Calculated properties

According to r²SCAN, Cu4Au5Al (space group P4/mmm) has a real part of the dielectric function at 633 nm of -15 and an optical dielectric constant (imaginary part, 633 nm) of 7.3. At the r²SCAN level, CoPdSn4 (space group R-3m) shows a real part of the dielectric function at 633 nm of -5.6 and an optical dielectric constant (imaginary part, 633 nm) of 24. According to r²SCAN, Mn2CrGe (space group F-43m) has a real part of the dielectric function at 633 nm of 3.3 and an optical dielectric constant (imaginary part, 633 nm) of 13. According to r²SCAN, Y2RuAg (space group Fm-3m) has a real part of the dielectric function at 633 nm of -4.5 and an optical dielectric constant (imaginary part, 633 nm) of 15.